Task: estimate the GGA-PBE result for B3AsO6 in C2.
Answer: ρ 0.92 g cm⁻³ and crystal binding energy relative to isolated atoms 6.13 eV per atom

Q: What does r²SCAN give for Li2MnFe2O5 in P1?
A: The ρ is 3.87 g cm⁻³ and the crystal binding energy relative to isolated atoms is 4.90 eV per atom.

Task: estimate the r²SCAN+rVV10 result for Cs2TlTaS4 in Aem2.
Answer: ρ 4.88 g cm⁻³ and crystal binding energy relative to isolated atoms 4.34 eV per atom

Task: estimate the r²SCAN result for Cu2HgS2 in Amm2.
Answer: ρ 6.82 g cm⁻³, formation energy with respect to competing phases 65 meV per atom and crystal binding energy relative to isolated atoms 3.01 eV per atom

Task: estimate the r²SCAN+U result for Cs3NiO2(O2)2 in P-1.
Answer: ρ 3.95 g cm⁻³ and formation energy with respect to competing phases 12 meV per atom

Task: estimate the GGA-PBEsol result for K3Au2F9 in C2/m.
Answer: ρ 4.40 g cm⁻³

Q: What does GGA-PBE give for zircon-type scandium orthoarsenate?
A: The ρ is 4.27 g cm⁻³, the formation energy with respect to competing phases is -130 meV per atom and the crystal binding energy relative to isolated atoms is 5.49 eV per atom.

Q: What does r²SCAN give for Ca2Ag3Bi3S8 in R-3m?
A: The ρ is 5.91 g cm⁻³, the formation energy with respect to competing phases is 7 meV per atom and the crystal binding energy relative to isolated atoms is 3.55 eV per atom.

Q: What does r²SCAN give for Ni4Be3H in I-4m2?
A: The ρ is 6.65 g cm⁻³, the formation energy with respect to competing phases is 15 meV per atom, the crystal binding energy relative to isolated atoms is 4.38 eV per atom and the DOS at E_F is 0.25 per eV per atom.

Q: What does r²SCAN+rVV10 give for CsLiMn2Sb2 in I4mm?
A: The ρ is 4.91 g cm⁻³ and the crystal binding energy relative to isolated atoms is 2.98 eV per atom.

Q: What does r²SCAN give for HfGa in Cmcm?
A: The ρ is 11.16 g cm⁻³, the crystal binding energy relative to isolated atoms is 5.20 eV per atom and the DOS at E_F is 0.45 per eV per atom.

Q: What does GGA-PBE give for Ca2NbN3 in Cmc2_1?
A: The ρ is 3.63 g cm⁻³ and the crystal binding energy relative to isolated atoms is 5.64 eV per atom.

Q: What does r²SCAN+rVV10 give for KNaY2Te4 in R-3m?
A: The ρ is 4.72 g cm⁻³, the formation energy with respect to competing phases is 1 meV per atom and the crystal binding energy relative to isolated atoms is 4.22 eV per atom.

Q: What does r²SCAN give for Sr2N (distrontium nitride) in R-3m?
A: The ρ is 3.52 g cm⁻³, the formation energy with respect to competing phases is -95 meV per atom, the crystal binding energy relative to isolated atoms is 3.48 eV per atom and the DOS at E_F is 0.29 per eV per atom.
Experiment gives it a density of 3.547 g/cm³ (X-ray).

Q: What does GGA-PBE give for Ho3Pt4Si4 in Immm?
A: The ρ is 11.82 g cm⁻³, the formation energy with respect to competing phases is 45 meV per atom and the DOS at E_F is 0.37 per eV per atom.

Q: What does GGA-PBE give for Tl2TiCl6 in Fm-3m?
A: The ρ is 4.35 g cm⁻³, the formation energy with respect to competing phases is -20 meV per atom and the crystal binding energy relative to isolated atoms is 3.39 eV per atom.